Computed values

Compound	System	Method	Remark	Base-10 logarithm of the per-site net rate in s⁻¹ at 150 °C, assuming no competing reactions	Base-10 logarithm of the per-site net rate in s⁻¹ at 250 °C, assuming no competing reactions	Base-10 logarithm of the per-site net rate in s⁻¹ at 350 °C, assuming no competing reactions
OH-terminated amorphous SiO₂ (4.1 OH nm⁻²)	reaction [C5H9O2]* + Hf(NMe2)4 → NMe2* + [C5H9O2]Hf(NMe2)3 (Hf(NMe2)4 = tetrakis(dimethylamido)hafnium) at a full inhibitor layer of pivalic acid (bound by tBuCOOH + OH* → C5H9O2* + H2O; 2.8 per nm²), less one molecule per cell,, 1.45 nm² supercell, gas pressure 10 Pa	transition-state theory on ωB97M-V//r²SCAN+rVV10	not checked against measurements; an unconfirmed saddle; one patch of a glass that a learned potential made; the separated products may be too high; the slab has a lower form; with estimated vibrations	-6.3	-6.1	-6.0